Simulation summary

Calculations on Ru(CO)5 on Ru(0001) with 7.5 preadsorbed H atoms per nm² (slab area 1.59 × 10⁻¹⁴ cm² per cell) with optB88-vdW//rev-vdW-DF2 (remark: the same calculation in rev-vdW-DF2 missed its lab check on clean surfaces; a ligand is bound by another atom than usual; it may split as it lands; an adsorbed state may be short-lived) yield an adsorption energy penalty vs. the clean surface (positive = weaker binding) of 0.21 eV.